Task: estimate the HSE06 at r²SCAN's lattice result for B(Ga)–Sn(Ga) in GaN (charge +1, C1 symmetry).
Answer: mean separation of the defect's boron atom from 3 neighbouring nitrogen atoms 1.651 angstrom

Q: What does r²SCAN give for B on Al's site next to a vacancy of N in wurtzite AlN in P63mc (charge +1, Cs symmetry)?
A: The mean separation of the defect's boron atom from 3 neighbouring nitrogen atoms is 1.534 angstrom and the total magnetic moment (spin contribution) is 0 Bohr magnetons.